Calculated properties

Within HSE06 (partly with r2SCAN force constants) + T-matrix, Cr on Si's site in 3C-SiC in F-43m (neutral, 2 unpaired electrons) (remark: not checked against measurements; leaves out scattering by the defect's spin or reorientation; from a small supercell, whose images affect the defect strongly) is found to have a phonon-scattering resonance frequency f$_{res}$ of 6.6 THz.
Within r2SCAN + T-matrix, an interstitial Si atom ($\mathrm{Si_{i}}$) in Ge-I (q = +2) (remark: not checked against measurements) is found to have a phonon-scattering resonance frequency f$_{res}$ of 3.7 THz.